DFT results

formula, symmetry, functional, remark, result
CdZn3TeSSe2, Amm2, GGA-PBEsol, -, V/N 24.3 Å^3/atom
AgSnSeF, P4/nmm, DFT-LDA, doubtful: it includes the strain energy of another functional's geometry, enthalpy of formation -0.97 eV per atom
KNaCs2Se2, P4mm, DFT-LDA, doubtful: it includes the strain energy of another functional's geometry, enthalpy of formation -0.90 eV per atom
Hf2Ir6C, Fm-3m, OFR2, -, DOS near E_F (about ±0.2 eV) 0.426 states/eV per atom
WHf2S2Se4, C2, r2SCAN+rVV10, -, enthalpy of formation -1.16 eV per atom
Ca3Zn3BiSb2H3, R3, r²SCAN, -, mass per unit volume 5.345 g/cm³; avg. NN distance r_NN 2.120 Å; length of lattice vector a 7.554 Å; lattice parameter c 14.56 Å; mean interatomic distance between antimony and its 3 nearest neighbouring atoms 2.617 Å; mean interatomic distance between bismuth and its 3 nearest neighbouring atoms 2.694 Å
Zr2VC3, Immm, PET-MAD-S 1.6 (machine-learned potential), without LO-TO splitting, highest-frequency Γ mode without LO–TO splitting 654 cm-1
Mg2GeSi, Amm2, GGA-PBEsol, without LO-TO splitting, highest-frequency Γ mode without LO–TO splitting 330 cm-1
Sr2Pd3Ge, R-3m, r²SCAN, -, V/N 20.3 Å^3/atom
K2PbSe2O8, R-3m, MVS, -, computed E_g^dir 4.909 eV
Li2Ca2PAs, P-6m2, GGA-PBEsol, -, enthalpy of formation -1.04 eV per atom
BiInSb2Te6, Imm2, r²SCAN, -, length of lattice vector a 4.438 Å; length of lattice vector b 6.312 Å; lattice parameter c 23.16 Å; mass per unit volume 6.821 g/cm³; avg. NN distance r_NN 3.101 Å